Bi1 Hg1 Sb1 (P3m1, no. 156) / DFT-r2SCAN / ρ: 9.242 g/cc / mean NN distance: 3.083 Å / mean interatomic distance between antimony and its 6 nearest neighbouring atoms: 3.111 Å / mean interatomic distance between bismuth and its 6 nearest neighbouring atoms: 3.163 Å
Cu2 I4 Zn1 (I-42m, no. 121) / MS2 (remark: doubtful: it includes the strain energy of another functional's geometry) / heat of formation: -0.36 eV per atom
B3 N1 P2 (Cmcm, no. 63) / DFT-r2SCAN (remark: doubtful: it includes the strain energy of another functional's geometry) / heat of formation: -0.35 eV per atom
Ba1 H1 P1 Sr1 (P63mc, no. 186) / DFT (LDA) / calculated band gap Eg: 1.66 eV
HfPtSi (F-43m) / DFT (LDA) / directionally averaged hole effective mass (harmonic mean): 0.480 mₑ
Au1 Bi3 Cu2 Sr6 (Immm, no. 71) / DFT-HSE06 / calculated min. direct gap: 0.355 eV
Ga5 Y1 Zn1 (P4/mmm, no. 123) / HISS / calculated band gap Eg: 0.00 eV
In2GaP2Sb (P3m1) / DFT-PBEsol / θD from the mean sound velocity: 257.7 K